Computed values

cubic TiMnRhGe [#216] by HSE06 hybrid DFT → Poisson's ratio (Hill) 0.252, longitudinal wave velocity of the polycrystalline aggregate 6.771 km s⁻¹, polycrystalline transverse sound velocity 3.901 km s⁻¹, elastic-constant Debye temperature T_D 548.1 K
cubic Mn3Si [#223] by HISS (remark: doubtful) → Poisson's ratio (Hill) 0.179, longitudinal wave velocity of the polycrystalline aggregate 5.548 km s⁻¹, polycrystalline transverse sound velocity 3.468 km s⁻¹, elastic-constant Debye temperature T_D 451.2 K
cubic Rb2CaHgF6 [#225] by DFT (PBEsol) → Poisson's ratio (Hill) 0.355, longitudinal wave velocity of the polycrystalline aggregate 4.026 km s⁻¹, polycrystalline transverse sound velocity 1.908 km s⁻¹, elastic-constant Debye temperature T_D 243.5 K
cubic Ti7InN2 [#225] by DFT (PBEsol) → Poisson's ratio (Hill) 0.309, longitudinal wave velocity of the polycrystalline aggregate 6.968 km s⁻¹, polycrystalline transverse sound velocity 3.663 km s⁻¹, elastic-constant Debye temperature T_D 503.8 K
La3RuPb [Pm-3m], on the lattice of La3RuSn by r2SCAN meta-GGA → Poisson's ratio (Hill) 0.290, longitudinal wave velocity of the polycrystalline aggregate 3.540 km s⁻¹, polycrystalline transverse sound velocity 1.925 km s⁻¹, elastic-constant Debye temperature T_D 201.2 K
cubic Ba2GaVO6 [#225] by DFT (PBEsol) → Poisson's ratio (Hill) 0.263, longitudinal wave velocity of the polycrystalline aggregate 6.638 km s⁻¹, polycrystalline transverse sound velocity 3.767 km s⁻¹, elastic-constant Debye temperature T_D 543.0 K
cubic K2ZrTaO6 [#225] by DFT (PBEsol) → Poisson's ratio (Hill) 0.263, longitudinal wave velocity of the polycrystalline aggregate 7.307 km s⁻¹, polycrystalline transverse sound velocity 4.145 km s⁻¹, elastic-constant Debye temperature T_D 575.5 K
cubic MgRh2S4 [#227], at the lattice parameters of MnRh2S4 by r2SCAN meta-GGA → Poisson's ratio (Hill) 0.365, longitudinal wave velocity of the polycrystalline aggregate 6.017 km s⁻¹, polycrystalline transverse sound velocity 2.774 km s⁻¹, elastic-constant Debye temperature T_D 355.5 K
cubic CaMgAl4 [#216] by DFT (PBEsol) → Poisson's ratio (Hill) 0.312, longitudinal wave velocity of the polycrystalline aggregate 6.326 km s⁻¹, polycrystalline transverse sound velocity 3.309 km s⁻¹, elastic-constant Debye temperature T_D 407.2 K
cubic MgHf3N4 [#221] by BLYP → Poisson's ratio (Hill) 0.213, longitudinal wave velocity of the polycrystalline aggregate 6.444 km s⁻¹, polycrystalline transverse sound velocity 3.891 km s⁻¹, elastic-constant Debye temperature T_D 563.8 K
cubic MnS [#225] by HSE06 hybrid DFT (remark: not the ground state) → Poisson's ratio (Hill) 0.273, longitudinal wave velocity of the polycrystalline aggregate 6.071 km s⁻¹, polycrystalline transverse sound velocity 3.391 km s⁻¹, elastic-constant Debye temperature T_D 428.8 K; vs expt.: Debye temperature 420 K (NaCl structure, from elastic constants, from measured elastic constants)
cubic Ba6SnO8 [#225] by WC → Poisson's ratio (Hill) 0.285, longitudinal wave velocity of the polycrystalline aggregate 4.820 km s⁻¹, polycrystalline transverse sound velocity 2.644 km s⁻¹, elastic-constant Debye temperature T_D 319.9 K
cubic Ti6Ga2O [#225] by HSE06 hybrid DFT → Poisson's ratio (Hill) 0.292, longitudinal wave velocity of the polycrystalline aggregate 6.676 km s⁻¹, polycrystalline transverse sound velocity 3.622 km s⁻¹, elastic-constant Debye temperature T_D 491.9 K
cubic Cu7Ag [#225] by DFT-LDA → Poisson's ratio (Hill) 0.337, longitudinal wave velocity of the polycrystalline aggregate 5.334 km s⁻¹, polycrystalline transverse sound velocity 2.647 km s⁻¹, elastic-constant Debye temperature T_D 390.5 K
RbVN2 [Fd-3m], on the lattice of CsVN2 by r2SCAN meta-GGA → Poisson's ratio (Hill) 0.325, longitudinal wave velocity of the polycrystalline aggregate 6.443 km s⁻¹, polycrystalline transverse sound velocity 3.282 km s⁻¹, elastic-constant Debye temperature T_D 417.4 K
W2CoPt [Pmmm] by r2SCAN meta-GGA → Poisson's ratio (Hill) 0.311, longitudinal wave velocity of the polycrystalline aggregate 4.928 km s⁻¹, polycrystalline transverse sound velocity 2.582 km s⁻¹, elastic-constant Debye temperature T_D 353.6 K
Ba6TiO8 [Fm-3m] by DFT (PBEsol) → Poisson's ratio (Hill) 0.281, longitudinal wave velocity of the polycrystalline aggregate 5.017 km s⁻¹, polycrystalline transverse sound velocity 2.767 km s⁻¹, elastic-constant Debye temperature T_D 340.6 K
cubic V3CuN [#221] by DFT-LDA → Poisson's ratio (Hill) 0.322, longitudinal wave velocity of the polycrystalline aggregate 7.521 km s⁻¹, polycrystalline transverse sound velocity 3.856 km s⁻¹, elastic-constant Debye temperature T_D 575.7 K
EuPtAl2 [R-3m] by HSE06 hybrid DFT → Poisson's ratio (Hill) 0.249, longitudinal wave velocity of the polycrystalline aggregate 3.942 km s⁻¹, polycrystalline transverse sound velocity 2.280 km s⁻¹, elastic-constant Debye temperature T_D 267.6 K
elpasolite Cs2NaScCl6, at the lattice parameters of Cs2NaTbCl6 by r2SCAN meta-GGA → Poisson's ratio (Hill) 0.223, longitudinal wave velocity of the polycrystalline aggregate 3.101 km s⁻¹, polycrystalline transverse sound velocity 1.852 km s⁻¹, elastic-constant Debye temperature T_D 193.7 K
cubic LiHfRhSn [#216] by DFT-LDA → Poisson's ratio (Hill) 0.284, longitudinal wave velocity of the polycrystalline aggregate 4.876 km s⁻¹, polycrystalline transverse sound velocity 2.680 km s⁻¹, elastic-constant Debye temperature T_D 354.8 K
cubic BaCuZn3 [#221] by DFT (PBEsol) → Poisson's ratio (Hill) 0.276, longitudinal wave velocity of the polycrystalline aggregate 3.829 km s⁻¹, polycrystalline transverse sound velocity 2.132 km s⁻¹, elastic-constant Debye temperature T_D 255.1 K
Cs2KGaF6 [Fm-3m] by DFT (PBEsol) → Poisson's ratio (Hill) 0.291, longitudinal wave velocity of the polycrystalline aggregate 3.753 km s⁻¹, polycrystalline transverse sound velocity 2.039 km s⁻¹, elastic-constant Debye temperature T_D 258.9 K
A15 V3Au [#223] by WC → Poisson's ratio (Hill) 0.348, longitudinal wave velocity of the polycrystalline aggregate 5.448 km s⁻¹, polycrystalline transverse sound velocity 2.632 km s⁻¹, elastic-constant Debye temperature T_D 365.1 K